DFT results

When Cd5TeS4 [R3m] is calculated with r2SCAN+rVV10, the shear modulus μ is 15.3 GPa, the Young's modulus is 42.1 GPa, the Poisson's ratio σ is 0.38, the crystallographic density Dx is 5.08 g/cm^3, the bulk modulus of elasticity is 57.2 GPa and the universal anisotropy index A^U is 1.5. We ran r2SCAN with spin–orbit coupling on SrAl2Se2S2 [Cccm] and found that its SOC-induced valence-band spin splitting is 0.00 meV, its valence-band spin-splitting strength αv is 0.00 eV Å, its conduction band spin-splitting energy is 0.00 meV and its linear spin-splitting coefficient of the conduction band is 0.00 eV Å. We ran DFT (r2SCAN) on La2CoNi [P21/m] and found that its number of electrons in occupied 5d states per La atom is 2.4, its occupied La 5d band centre relative to EF is -1.78 eV, its number of electrons in occupied 4f states per La atom is 0.2, its occupied La 4f band centre relative to EF is -1.42 eV, its number of electrons in occupied 3d states per Co atom is 7.8 and its occupied Co 3d band centre relative to EF is -1.85 eV. When CaAu2GaAl [P4/nmm] is calculated with DFT (r2SCAN), the Ca 3d projected DOS at the Fermi level (states/eV per Ca atom) is 0.41, the Au 5d projected DOS at the Fermi level (states/eV per Au atom) is 0.097, the Ga 4s projected DOS at the Fermi level (states/eV per Ga atom) is 0.051, the Ga 4p projected DOS at the Fermi level (states/eV per Ga atom) is 0.56 and the Al 3p projected DOS at the Fermi level (states/eV per Al atom) is 0.46. We ran r2SCAN+rVV10 on Zr3SbSe8 [R-3m] and found that its Zr 4d projected DOS at the Fermi level (states/eV per Zr atom) is 0.19, its Sb 5s projected DOS at the Fermi level (states/eV per Sb atom) is 0.37, its Sb 5p projected DOS at the Fermi level (states/eV per Sb atom) is 0.038 and its Se 4p projected DOS at the Fermi level (states/eV per Se atom) is 0.15. When Y3Pd2Au3 [P-62m] is calculated with DFT (r2SCAN), the absorption cross section per particle volume (C_abs/V) for a small sphere immersed in water, 400 to 700 nm is 22 μm²/μm³ and the absorption cross section per particle volume (C_abs/V) for a small sphere immersed in water, 700 to 1350 nm is 6.8 μm²/μm³. We ran r2SCAN+rVV10 on Tl3ZrSb3S8 [R-3m] and found that its stiffness matrix element C11 is 95.1 GPa, its stiffness matrix element C12 is 24.9 GPa, its stiffness matrix element C13 is 26.2 GPa, its stiffness matrix element C33 is 62.0 GPa, its stiffness matrix element C44 is 24.8 GPa and its stiffness matrix element C14 is -11.4 GPa. When Rb2ScPu3O12 [C2] is calculated with DFT (r2SCAN), the magnetization M is 0.28 μB/atom. We ran r2SCAN+rVV10 shifted to the HSE06 gap on Rb3CeSc3Se8 [R-3m] and found that its refractive index extrapolated to infinite wavelength is 2.40, its high-frequency relative permittivity is 5.74, its refractive index at 589 nm is 2.69, its optical anisotropy Δn in the long-wavelength limit is 0.256, its birefringence at 589 nm is 0.480 and its E_onset (direct absorption, α = 1/μm) is 2.34 eV. When Li4MnSi2S7 [Cc] is calculated with DFT (r2SCAN), the electron band mass is 26.00 m_e. We ran hybrid DFT (HSE06) on CrNbMoO6 [C2/c] and found that its calculated bandgap energy is 1.10 eV. When C14H22Cu3O16S2 [P-1] is calculated with r2SCAN+rVV10 shifted to the HSE06 gap, the E_onset (direct absorption, α = 1/μm) is 3.75 eV, the calculated blueshift of the absorption onset from the bandgap is 0.01 eV, the E_onset (direct absorption, α = 10/μm) is 4.50 eV, the absorption coefficient at 589 nm from direct transitions is 0.00 per μm and the limiting efficiency of a 0.5-micrometre-thick solar cell based on the direct absorption spectrum is 0.1 %. We ran hybrid DFT (HSE06) on CuOsO4 [P2/c] and found that its calculated smallest direct gap is 0.09 eV. When CaGa2(SeO3)4 [P-1] is calculated with hybrid DFT (HSE06), the calculated bandgap energy is 5.70 eV. When GaPSeS3 [P1] is calculated with DFT (r2SCAN), the number of electrons in occupied 3p states per S atom is 4.5 and the barycentre of the filled part of the S 3p band referenced to the valence band edge Ev is -2.59 eV. When Ca2AlGeAs [P2_1/m] is calculated with DFT (r2SCAN), the closest Al–As contact distance is 2.53 angstrom, the closest Al–Ge contact distance is 2.58 angstrom and the closest Ca–As contact distance is 2.92 angstrom.